formula; symmetry; case; functional; remark; result
H_i defect in amorphous Ga-Zn oxide, cation ratio Ga:Zn = 2:1; -; 168-atom model no. 1; DD-PBE0 + transition-state theory with r²SCAN prefactors; "a learned potential made the glass; the activation energy is too high, to judge by measurements"; "log10 D_eff [cm²/s] (T = 100 °C, E_F = CBM, trapping at q = -1) -30.1; log10 D_eff [cm²/s] (T = 200 °C, E_F = CBM, trapping at q = -1) -23.8; log10 D_eff [cm²/s] (T = 300 °C, E_F = CBM, trapping at q = -1) -19.7; log10 D_eff [cm²/s] (T = 400 °C, E_F = CBM, trapping at q = -1) -16.8"
A-lanthanum oxide; -; Sb incorporated on the La sublattice (SbLa), net magnetization 1 μB (q = -1), 0 μB (q = -2), metastable geometry for q = -2; r²SCAN; one charge is never the lowest (negative U); "mass-weighted displacement ΔQ between charge states -1 and -2 3.90 amu^½ Å; maximum atomic displacement between charge states -1 and -2 0.30 Å"
wurtzite aluminum nitride; P6_3mc; complex of C incorporated on the N sublattice and Ga incorporated on the Al sublattice (CN–GaAl), charge +1, spin 1, about C1 symmetry, nucleus: Al with 3 N at 1.85 to 1.89 Å and 1 C at 1.98 Å, 1.98 Å from the atom with the most spin; r²SCAN on HSE06 geometries; -; "quadrupole coupling constant C_Q(²⁷Al) -4.00 MHz; N↑ − N↓ in the atom's Voronoi cell 0.010 electrons"
zinc-blende GaAs; F-43m; Be on Ga's site next to a vacancy of As, charge -1, spin 1/2, about Cs symmetry, nucleus: Ga with 3 As at 2.49 Å, with the most spin; r²SCAN on HSE06 geometries; "this charge is never the stable one; the isotropic part lacks core polarization; in a test radical the isotropic part was over 25% off the all-electron value"; "isotropic hyperfine parameter a(⁶⁹Ga) 2089 MHz; axial hyperfine coupling constant b of ⁶⁹Ga (with A∥ = a + 2b) 70.6 MHz"
hafnium; P6_3/mmc; tensile axis ∥ [10-10], all other σ_ij = 0; r²SCAN; -; "dilatation at 1% applied strain in tension 0.5 %; dilatation at 2.5% applied strain in tension 1.2 %; dilatation at 5% applied strain in tension 2.2 %"
monoclinic HfO2; P21/c; Cr on Hf's site, charge -1, 3 unpaired electrons, no free-carrier scattering, 1e20 defects/cm³; r²SCAN + T-matrix and Boltzmann transport; "this method missed its lab check on dopants that give free carriers; the defect's scattering is probably a little low; leaves out scattering by the defect's spin or reorientation; the host's anharmonic force constants fit less well than usual"; "average phonon-defect scattering rate at 1.5 THz due to force-constant changes only 1.1 ns⁻¹; average phonon-defect scattering rate at 2 THz due to force-constant changes only 4.6 ns⁻¹; average phonon-defect scattering rate at 3 THz due to force-constant changes only 41 ns⁻¹; average phonon-defect scattering rate at 4 THz due to force-constant changes only 46 ns⁻¹; average phonon-defect scattering rate at 6 THz due to force-constant changes only 46 ns⁻¹; average phonon-defect scattering rate at 8 THz due to force-constant changes only 62 ns⁻¹"
α-quartz SiO2(0001) (9.7 geminal silanols nm⁻²); -; "band of the O-H stretch of hydrogen-bonded OH bonded to Si (the lower in wavenumber of 2 such; 4 modes per cell) at the reacting site before the step O-H* + HfCl4 → O-HfCl3* + HCl, cell area 1.4 nm²"; r²SCAN+rVV10; such values missed their lab check in r2SCAN+rVV10; "harmonic frequency ω of the band's lowest-frequency mode 3418 cm-1; harmonic vibrational frequency of the band's highest mode 3445 cm-1"
Ru/Si-terminated CsCl-type RuSi(110) precovered with 14.4 Si per nm², with PF3 adsorbed; -; surface cell area 0.97 nm²; r²SCAN+rVV10//rev-vdW-DF2; "the same calculation in rev-vdW-DF2 missed its lab check on clean surfaces; an adsorbed state may be short-lived; it binds differently on the clean surface"; adsorption energy difference from the bare surface (positive if weaker) 1.62 eV
bare GaN(10-10); -; ordered monolayer of the phosphonic acid C6H2F5O3P (R-PO(OH)2 → RPO3H* + H*, R = pentafluorophenyl, H* on a surface anion), 2.43 molecules per nm², 2 per cell; rev-vdW-DF2; "this kind of calculation missed its lab check; such tilts were far too large; protons moved, so the layer isn't quite the equation's product"; average angle between the molecular tails and the surface normal 38 degrees
a free-standing (111) film of 6 cation layers cut from polar orthorhombic (Pca21) ZrO2; -; polar axis c, with 1 × (OH⁻ added on the positive face and H⁺ added on the negative face), doped with 2 Y for Zr and 1 O vacancy per 46 Å² cell, dopants in the outermost cation layer at the polarization's positive face; LDA on r²SCAN+rVV10 geometries; "the same calculation in r2SCAN+rVV10 missed its lab check; includes a lasting rearrangement of the host"; E_seg (vs. film center, negative = favorable) -0.952 eV per Y
a single Ti adatom on monolayer WSe2; -; -; PBEsol; "the same calculation in r2SCAN+rVV10 missed its lab check on metal adatoms; a closer site of lower spin may have been missed"; adatom adsorption energy E_ads (gas-phase atom as zero, negative if bound) -2.099 eV
rutile GeO2; P42/mnm; Ga on Ge's site next to interstitial H, charge 0, atom: O with 2 Ge at 1.86 Å and 1 Ga at 1.94 Å, 1.9 Å from the defect; HSE06 ΔSCF on r²SCAN geometries; such values missed their lab check; O 1s binding energy shift with respect to the pristine bulk -0.48 eV
SiO2-covered Si(110); -; "interstitial H (charge +1; 1.3 Å into the Si from the interface; nearest its centre are H at 0.0 Å, Si at 1.6 Å and Si at 1.6 Å) in a stack"; PBEsol on HSE06 geometries; "atoms' shifts narrowly missed their lab check; one small model of the interface"; "change in Si 2p binding energy on introducing the defect (initial-state model, 2-atom average at 1.6 Å from the defect centre) 1.15 eV; initial-state O 1s core-level shift (CLS) in binding energy due to the defect for a single atom at 2.5 Å from its centre (lower in value of 2 inequivalent sites there) 0.78 eV; initial-state O 1s BE shift due to the defect for the atom with the higher of 2 distinct values 2.5 Å from its center 0.87 eV; defect-induced initial-state Si 2p core-level shift for one atom 2.7 Å from the defect center 0.46 eV; defect-induced initial-state Si 2p core-level shift for one atom 2.8 Å from the defect center 0.49 eV; defect-induced initial-state Si 2p core-level shift for one atom 3.2 Å from the defect center 0.44 eV"
Ba-substituted polar orthorhombic HfO2 with Ba on 6.25% of cation sites and 3.12% of the O sites vacant to compensate it; -; (111) film, +2% biaxial strain, Hf30Ba2O62 SQS cell, homogeneous polarization switching via Pbcm with O crossing the cation planes; r²SCAN; not checked against measurements; "energy barrier for polarization reversal 158.6 meV per formula unit; energy difference between the reversed and initial states at fixed dopant positions 5.4 meV per formula unit; ferroelectric polarization P_s along c, half of the total reversal 2P_s 72.8 μC/cm²"
a-La2O3/a-SiO2 interface with a nearby oxygen vacancy; -; 5.9 Å into the amorphous SiO2 from interface 1, total charge 0, reaction: Si-Si + HF → Si-F + H-Si; r²SCAN + harmonic transition-state theory; "one path at one site in one model; an end point may not be fully relaxed; only H's modes are counted; no tunnelling; not checked against measurements"; "factor by which the forward reaction is faster with hydrogen than with deuterium at 125 °C 3.9; factor by which the forward reaction is faster with hydrogen than with deuterium at 400 °C 2.4; ratio of reverse rate constants for H and D, k_r(H)/k_r(D), at 125 °C 2.6; ratio of reverse rate constants for H and D, k_r(H)/k_r(D), at 400 °C 1.9"
bare Mo(110); -; "band of the C-H stretch of CH bonded to two C and two Mo (the lower in wavenumber of 2 such; one mode per cell) at the reacting site after the step C5H5* → C5H4* + H* (earlier: Cp is adsorbed alone), 1.1 nm² cell"; r²SCAN+rVV10; "such values missed their lab check in r2SCAN+rVV10; the product may have lower forms"; "harmonic vibrational wavenumber ν̃ 2800 cm-1; vibrational wavenumber in the harmonic approximation with hydrogen exchanged for deuterium 2076 cm-1"
reaction NiCp(NO)* → Ni(cyclo[CCHCHCHCH])(NO)* + H* on Ni/Si-terminated NiSi(111) precovered with 2.6 Si per nm²; -; surface cell area 1.16 nm²; RPBE//rev-vdW-DF2; an adsorbed state may be short-lived; forward activation barrier from the adsorbed reactant 1.30 eV
clean InP(110) slab; -; "O atom (bonded to Mo, and to In of the surface; one of 2 alike) of intact adsorbed MoO2Cl2, surface concentration Γ = 0.68 nm⁻²"; r²SCAN on r²SCAN+rVV10 geometries; -; "Bader effective charge of oxygen in the ground state -0.92 e; spread of the O 1s initial-state shifts across like atoms (highest minus lowest) 0.30 eV"
tetragonal SrTiO3; I4/mcm; Mn on Ti's site, charge -1, spin 2, about C1 symmetry, nucleus: Mn with 6 O at 1.92 to 2.10 Å, part of the defect and with the most spin; PBEsol on HSE06 geometries; some of the distortion may be the host's own; N↑ − N↓ in the atom's Voronoi cell 3.437 electrons
nickel germanide; Pnma; MnP structure with b < a < c, sheared on the (010) plane in the [100] direction, remaining stresses relaxed to zero; r²SCAN; -; ρv² of the slowest elastic wave under 17.5% shear strain 10.9 GPa
surface reaction CH3CH(CH3)OH(ads) → CH3CH(CH3)O(ads) + H(ads) on Ir(111) precovered with 1.9 ethylcyclopentadienyl groups per nm²; -; surface cell area 1.61 nm²; optB88-vdW//rev-vdW-DF2; the same calculation in rev-vdW-DF2 missed its lab check on clean surfaces' barriers; forward activation barrier from the adsorbed reactant 0.56 eV
bare Ru(0001); -; intact adsorbed dicobalt hexacarbonyl tert-butylacetylene, coverage 0.63 per nm²; r²SCAN on r²SCAN+rVV10 geometries; partly dissociated, with a bond stretched by over 18%; work function of the adsorbate-covered surface 5.12 eV
clean Pd(111) surface; -; "N atom (in H3N2; bonded to 2 H and N, and to Pd of the surface) of the adsorbed product of the step N2H4 → NHNH2* + H* (N2H4 dissociates at a bond to H), surface concentration Γ = 0.95 nm⁻²"; PBEsol ΔSCF on r²SCAN+rVV10 geometries; the product may have lower forms; N 1s core-level binding energy relative to E_F (calibrated against one experimental peak) 400.28 eV
bixbyite In2O3; Ia-3; Be on In's site, charge -1, C1 symmetry, local vibrational mode: the highest of 3 found about its light atoms, mainly a stretch of O-Be; PBEsol at r²SCAN's lattice; its lab check passed, but had no case like this; ω_harm 763 cm-1
aqueous-phase reaction between CH3C(O)OOH and GeF(OH)(SiH3)2 forming CH3COOH and GeF(OH)(SiH3)(OSiH3); -; non-ionized species at 1 mol·L⁻¹ in pure water, solvent not modeled explicitly; DLPNO-CCSD(T)/CBS//B3LYP-D4 plus ωB97M-V/SMD solvation; checked against only a few measurements; reaction free energy at 25 °C -465.1 kJ mol⁻¹
reaction Rh(C2H4)2(Cp)* → Rh(C2H4)(Cp)* + C2H4* on Rh(211) precovered with 7.9 NH per nm²; -; surface cell area 1.78 nm²; harmonic transition-state theory on rev-vdW-DF2; "this method missed its lab check on clean surfaces' barriers; the layer rearranges into a higher form than its reference, and a lower one may exist; any barrier to entering the layer is left out; may be too fast, as any rise to the separated fragments isn't counted"; log10 of the reactive sticking coefficient at 300 °C, neglecting site blocking by the layer -7.4
the gas-phase protolysis HfHF3 + H2 → HfH2F2 + HF; -; -; ωB97X-D3(BJ); -; "internuclear separation of the reacting Hf–F bond in the first reactant 1.90 Å; BO_Mayer(Hf–F) of the reacting bond in reactant 1 0.99; Hirshfeld partial charge on the Hf atom of the first reactant 0.96 e; reacting H–H bond distance in reactant 2 0.76 Å; Mayer bond order for the H-H bond of the second reactant that undergoes reaction 1.00"
Ru(EtCp)2 adsorbed on Al-terminated RuAl(100) precovered with 1.9 CH3CH(CH2)CH3 per nm²; -; surface cell area 1.61 nm²; rev-vdW-DF2; -; "longest intra-adsorbate C-C bond length 1.53 Å; length of the longest Ru-C bond within the adsorbed species 2.19 Å"
diamond-cubic germanium; -; substitutional Mn atom (MnGe), at the measured lattice, charge -1, spin 2, about Cs symmetry, nucleus: Ge with 4 Ge at 2.42 to 2.46 Å, 4.06 Å from the atom with the most spin, mean of 2 alike; HSE06; the isotropic part lacks core polarization; "germanium-73 hyperfine tensor eigenvalue closest to zero -2.58 MHz; ⁷³Ge principal hyperfine coupling constant of intermediate magnitude -2.68 MHz; ⁷³Ge A-tensor eigenvalue of largest magnitude -3.25 MHz"
O3 on H-precovered Co(0001) at one monolayer, H in fcc hollows; -; coverage 1.19 per nm², reacted: split into O2H (with H from the surface, on Co) and O (on Co), 1 O-O bond opened; r²SCAN+rVV10; "not checked against measurements; other products may be lower"; E_ads for reactive adsorption from the gas phase (negative if exothermic) -4.09 eV
Ni2Al3; P-3m1; vacancy-mediated migration of Y, Al-site species + V_Al pair, chemical-potential range cut off by elemental precipitation or spontaneous vacancies, stability against other compounds not imposed; RPBE on r²SCAN geometries; "the same calculation in r2SCAN missed its lab check; diffusion in real samples may be far faster"; "diffusion activation energy at the equilibrium vacancy concentration under Ni-rich conditions 2.22 eV; diffusion activation energy at the equilibrium vacancy concentration under Al-rich conditions 3.22 eV"
abstraction reaction Ga(C2H5)3 + O → Ga(CH3CH)(C2H5)2 + OH in the gas phase; -; -; ωB97X-D3(BJ); -; "internuclear separation of the reacting C–H bond in the first reactant 1.11 Å; BO_Mayer(C–H) of the reacting bond in reactant 1 0.92; Hirshfeld partial charge on the Ga atom of the first reactant 0.50 e; Hirshfeld charge of the reaction-site C atom in the first reactant -0.23 e"